CrMoSi3C5 [R3m]
functional: PET-OMat-S (machine-learned potential)
shear modulus (Hill average): 92.33 GPa
Young's modulus (Hill average): 238.1 GPa
elastic constant C11: 332.3 GPa
elastic constant C12: 114.6 GPa
elastic constant C13: 105.2 GPa
elastic constant C33: 381.0 GPa

Ag3LuBr6 [R3]
functional: PBEsol
shear modulus (Hill average): 7.12 GPa
Young's modulus (Hill average): 20.15 GPa
elastic constant C11: 50.06 GPa
elastic constant C12: 35.58 GPa
elastic constant C13: 34.51 GPa

CaCN2 [R-3m]
functional: r2SCAN
shear modulus (Hill average): 18.74 GPa
Young's modulus (Hill average): 51.93 GPa
elastic constant C11: 104.4 GPa
elastic constant C12: 38.47 GPa
elastic constant C13: 56.52 GPa
elastic constant C33: 216.7 GPa

Ag2B2SeTe3 [C2]
functional: MACE-MPA-0 (machine-learned potential)
shear modulus (Hill average): 10.41 GPa
Young's modulus (Hill average): 29.19 GPa
Poisson's ratio (Hill average): 0.402
longitudinal speed of sound in a polycrystal: 3.201 km/s
transverse speed of sound in a polycrystal: 1.297 km/s
elastic Debye temperature: 152.8 K

Au4Se4Br3Cl [P1]
functional: rVV10
shear modulus (Hill average): 9.51 GPa
Young's modulus (Hill average): 25.18 GPa
highest zone-centre vibration of the computed cell: 289.5 cm⁻¹
energy of mixing from AuSeCl and AuSeBr in the P-1 structure: 0.551 meV/atom
Poisson's ratio (Hill average): 0.323
longitudinal speed of sound in a polycrystal: 2.314 km/s

LaInGe [P3m1]
functional: PET-OMAD-S (machine-learned potential)
shear modulus (Hill average): 17.71 GPa
Young's modulus (Hill average): 47.43 GPa
elastic constant C11: 92.12 GPa
elastic constant C12: 31.49 GPa
elastic constant C13: 49.14 GPa
elastic constant C33: 45.47 GPa

CuZn6 [Fm-3m]
functional: PET-MAD-S 1.6 (machine-learned potential)
shear modulus (Hill average): 17.17 GPa
Young's modulus (Hill average): 48.28 GPa
elastic constant C11: 92.79 GPa
elastic constant C12: 82.44 GPa
elastic constant C44: 36.04 GPa
Poisson's ratio (Hill average): 0.406

CsMg2Cl5 [C2]
functional: HSE06
shear modulus (Hill average): 2.77 GPa
Young's modulus (Hill average): 7.06 GPa
highest zone-centre vibration of the computed cell: 421.5 cm⁻¹
Poisson's ratio (Hill average): 0.275
longitudinal speed of sound in a polycrystal: 2.037 km/s
transverse speed of sound in a polycrystal: 1.134 km/s

Al2SeS [R3m]
functional: PET-OMAD-S (machine-learned potential)
shear modulus (Hill average): 16.69 GPa
Young's modulus (Hill average): 39.76 GPa
elastic constant C11: 92.06 GPa
elastic constant C12: 23.65 GPa
elastic constant C13: 5.12 GPa
elastic constant C33: 14.77 GPa

CsRbYInO4 [P2/m]
functional: SevenNet-0 (machine-learned potential)
shear modulus (Hill average): 36.95 GPa
Young's modulus (Hill average): 95.76 GPa
Poisson's ratio (Hill average): 0.296
longitudinal speed of sound in a polycrystal: 4.724 km/s
transverse speed of sound in a polycrystal: 2.543 km/s
elastic Debye temperature: 324.6 K

Hg2Zn3S3Te2 [R3m]
functional: PBEsol
shear modulus (Hill average): 19.69 GPa
Young's modulus (Hill average): 52.86 GPa
elastic constant C11: 79.69 GPa
elastic constant C12: 43.25 GPa
elastic constant C13: 37.84 GPa
elastic constant C33: 108.1 GPa

SrMgTiPt2 [I-4m2]
functional: PET-OMat-S (machine-learned potential)
shear modulus (Hill average): 30.62 GPa
Young's modulus (Hill average): 81.92 GPa
elastic constant C11: 112.0 GPa
elastic constant C12: 63.95 GPa
elastic constant C13: 68.77 GPa
elastic constant C33: 134.8 GPa

GaB3As3Sb [P3m1]
functional: SevenNet-0+D3(BJ) (machine-learned potential)
shear modulus (Hill average): 38.67 GPa
Young's modulus (Hill average): 103.5 GPa
elastic constant C11: 163.7 GPa
elastic constant C12: 84.54 GPa
elastic constant C13: 69.71 GPa
elastic constant C33: 189.2 GPa

Cs2ZnPbCl6 [Fm-3m]
functional: PET-MAD-S 1.6 (machine-learned potential)
shear modulus (Hill average): 13.53 GPa
Young's modulus (Hill average): 35.58 GPa
elastic constant C11: 54.97 GPa
elastic constant C12: 20.58 GPa
elastic constant C44: 11.51 GPa
Poisson's ratio (Hill average): 0.315

Cu2HgSiSTe2Se [Cm]
functional: PBEsol
shear modulus (Hill average): 22.94 GPa
Young's modulus (Hill average): 61.18 GPa
highest zone-centre vibration of the computed cell: 440.4 cm⁻¹
energy of mixing from Cu2HgSiSSe3 and Cu2HgSiSTe3 in the Cm structure: 15.56 meV/atom
Poisson's ratio (Hill average): 0.333
longitudinal speed of sound in a polycrystal: 3.813 km/s

MgSc2SeS2Te [P1]
functional: PBEsol
shear modulus (Hill average): 7.66 GPa
Young's modulus (Hill average): 20.64 GPa
Poisson's ratio (Hill average): 0.348
longitudinal speed of sound in a polycrystal: 3.207 km/s
transverse speed of sound in a polycrystal: 1.548 km/s

Sr2BeP2 [Cmc21]
functional: PET-OMat-S (machine-learned potential)
shear modulus (Hill average): 27.22 GPa
Young's modulus (Hill average): 67.85 GPa
Poisson's ratio (Hill average): 0.246
longitudinal speed of sound in a polycrystal: 4.956 km/s
transverse speed of sound in a polycrystal: 2.876 km/s
elastic Debye temperature: 325.6 K

CaScPt2Zn [I-4m2]
functional: SevenNet-0 (machine-learned potential)
shear modulus (Hill average): 16.92 GPa
Young's modulus (Hill average): 47.74 GPa
elastic constant C11: 88.18 GPa
elastic constant C12: 79.14 GPa
elastic constant C13: 86.10 GPa
elastic constant C33: 168.8 GPa

InHgF3 [Pm-3m]
functional: PET-MAD-S 1.6 (machine-learned potential)
shear modulus (Hill average): 10.52 GPa
Young's modulus (Hill average): 29.84 GPa
elastic constant C11: 96.39 GPa
elastic constant C12: 43.47 GPa
elastic constant C44: 5.03 GPa
Poisson's ratio (Hill average): 0.419

NiAu4Ag [P4/mmm]
functional: MACE-MPA-0 (machine-learned potential)
shear modulus (Hill average): 28.74 GPa
Young's modulus (Hill average): 80.08 GPa
elastic constant C11: 166.2 GPa
elastic constant C12: 97.46 GPa
elastic constant C13: 114.5 GPa
elastic constant C33: 138.9 GPa

Tl2SnHg2Te4 [C2/m]
functional: PET-OMAD-S (machine-learned potential)
shear modulus (Hill average): 11.85 GPa
Young's modulus (Hill average): 30.77 GPa
Poisson's ratio (Hill average): 0.298
longitudinal speed of sound in a polycrystal: 2.204 km/s
transverse speed of sound in a polycrystal: 1.183 km/s
elastic Debye temperature: 124.7 K

Sn2GeSi5 [Cmm2]
functional: GFN1-xTB (tight binding)
shear modulus (Hill average): 31.41 GPa
Young's modulus (Hill average): 82.08 GPa
Poisson's ratio (Hill average): 0.307
Vickers hardness (empirical estimate): 4.743 GPa
longitudinal speed of sound in a polycrystal: 5.334 km/s
transverse speed of sound in a polycrystal: 2.817 km/s

ZrAl2Si [I4/mmm]
functional: SevenNet-l3i5 (machine-learned potential)
shear modulus (Hill average): 26.92 GPa
Young's modulus (Hill average): 74.48 GPa
elastic constant C11: 161.4 GPa
elastic constant C12: 157.6 GPa
elastic constant C13: 42.21 GPa
elastic constant C33: 172.3 GPa

BaSrHf3O8 [Cm]
functional: MACE-MPA-0 (machine-learned potential)
shear modulus (Hill average): 42.39 GPa
Young's modulus (Hill average): 112.0 GPa
Poisson's ratio (Hill average): 0.321
longitudinal speed of sound in a polycrystal: 4.769 km/s
transverse speed of sound in a polycrystal: 2.450 km/s
elastic Debye temperature: 323.7 K

Ti4AuSiC2 [P-6m2]
functional: PET-MAD-S 1.6 (machine-learned potential)
shear modulus (Hill average): 83.25 GPa
Young's modulus (Hill average): 211.1 GPa
elastic constant C11: 249.8 GPa
elastic constant C12: 77.19 GPa
elastic constant C13: 112.4 GPa
elastic constant C33: 266.4 GPa

TaAu [P4/nmm]
functional: PET-OMAD-S (machine-learned potential)
shear modulus (Hill average): 32.55 GPa
Young's modulus (Hill average): 92.36 GPa
Poisson's ratio (Hill average): 0.419
longitudinal speed of sound in a polycrystal: 3.568 km/s
transverse speed of sound in a polycrystal: 1.335 km/s
elastic Debye temperature: 174.8 K

SrRh2B2N [I4/mmm]
functional: SevenNet-0 (machine-learned potential)
shear modulus (Hill average): 38.11 GPa
Young's modulus (Hill average): 107.2 GPa
elastic constant C11: 211.4 GPa
elastic constant C12: 195.7 GPa
elastic constant C13: 153.1 GPa
elastic constant C33: 291.7 GPa

In8P7As [R3m]
functional: PET-OMAD-S (machine-learned potential)
shear modulus (Hill average): 30.66 GPa
Young's modulus (Hill average): 79.17 GPa
elastic constant C11: 111.1 GPa
elastic constant C12: 42.45 GPa
elastic constant C13: 35.68 GPa
elastic constant C33: 118.6 GPa

Sr4SSe3 [P4/mmm]
functional: PET-OMAD-S (machine-learned potential)
shear modulus (Hill average): 28.53 GPa
Young's modulus (Hill average): 71.23 GPa
elastic constant C11: 83.05 GPa
elastic constant C12: 41.60 GPa
elastic constant C13: 16.71 GPa
elastic constant C33: 108.2 GPa

In3Ga3S3TeSe2 [P31m]
functional: PET-OMat-S+D3(BJ) (machine-learned potential)
shear modulus (Hill average): 15.06 GPa
Young's modulus (Hill average): 38.30 GPa
highest zone-centre vibration of the computed cell: 282.3 cm⁻¹
energy of mixing from InGaSSe and InGaSTe in the P3m1 structure: -0.810 meV/atom
Poisson's ratio (Hill average): 0.272

TiAgAl5 [P4/mmm]
functional: EAM (force field)
shear modulus (Hill average): 25.93 GPa
Young's modulus (Hill average): 70.64 GPa
elastic constant C11: 107.8 GPa
elastic constant C12: 71.59 GPa
elastic constant C13: 74.90 GPa
elastic constant C33: 112.2 GPa

MgLa2GaN [P4/mmm]
functional: SevenNet-l3i5 (machine-learned potential)
shear modulus (Hill average): 27.60 GPa
Young's modulus (Hill average): 72.99 GPa
elastic constant C11: 119.1 GPa
elastic constant C12: 45.20 GPa
elastic constant C13: 45.16 GPa
elastic constant C33: 107.8 GPa